| Compound | Symmetry | Theory | Elastic shear modulus [GPa] | Elastic modulus [GPa] | ν | Density [g/cc] | K [GPa] | Elastic anisotropy index Aᵁ | measured |
|---|---|---|---|---|---|---|---|---|---|
| Sr$_{3}$AgFe$_{2}$O$_{8}$ | Pmm2 | r2SCAN+U | 63.5 | 164 | 0.30 | 5.66 | 132 | 0.70 | - |
| BaAg$_{2}$VSeS$_{3}$ | P1 | r²SCAN | 15.2 | 40.0 | 0.32 | 4.93 | 35.6 | 0.47 | - |
| La$_{2}$MnTiS$_{6}$ | P2$_{1}$/c | r²SCAN | 35.9 | 93.3 | 0.30 | 4.42 | 76.7 | 0.30 | - |
| Rb$_{2}$Cu$_{2}$TiS$_{4}$ | P4$_{2}$/mcm | r²SCAN | 22.1 | 55.2 | 0.25 | 3.79 | 36.3 | 0.33 | - |
| YScO$_{3}$ (yttrium orthoscandate) | Ibca | r²SCAN | 73.6 | 192 | 0.30 | 4.51 | 162 | 0.06 | YScO3 (perovskite, Pnma): density 4.931 g/cm³ (from unit-cell volume) |
| Dy$_{2}$AlGe$_{2}$ | P4/mbm | r²SCAN | 55.9 | 138 | 0.24 | 7.93 | 86.9 | 0.75 | - |
| K$_{2}$Li$_{2}$PaSe$_{4}$ | C2/m | r2SCAN+rVV10 | 18.0 | 45.5 | 0.26 | 4.50 | 32.0 | 0.84 | - |
| Zr$_{2}$Pd$_{2}$In | P4/mbm | r²SCAN | 52.5 | 140 | 0.33 | 8.77 | 139 | 0.07 | - |
| La$_{4}$CoSi | P-1 | r²SCAN | 13.8 | 36.8 | 0.33 | 6.06 | 36.3 | 3.3 | - |
| Ag$_{5}$SF$_{2}$ | Cm | r²SCAN | 14.2 | 40.0 | 0.41 | 7.71 | 68.5 | 0.86 | - |
| ZrMoGe | Pnma | r²SCAN | 96.5 | 245 | 0.27 | 8.23 | 178 | 0.50 | - |
| BiIrF8 | P21/m | r2SCAN+rVV10 | 13.0 | 34.7 | 0.33 | 6.42 | 32.8 | 0.55 | - |